HSE06 on r²SCAN geometries predicts that an O atom (bonded to 2 Ga and 1 Zn; 3.16 Å from the defect) at interstitial H (charge -1; as a hydroxyl; nearest metals Zn at 2.4 Å, Zn at 2.6 Å, In at 2.8 Å, In at 2.8 Å and In at 2.9 Å) in amorphous-phase InGaZnO4 (remark: such values missed their lab check; a learned potential made the glass; it may ionize in a larger cell; metals trap two of the electrons, and in HSE06 such forms are almost never as stable as charge +1; the sign means little, as η is near 1) has a ¹⁷O NMR quadrupolar coupling parameter C_Q of 5.50 MHz.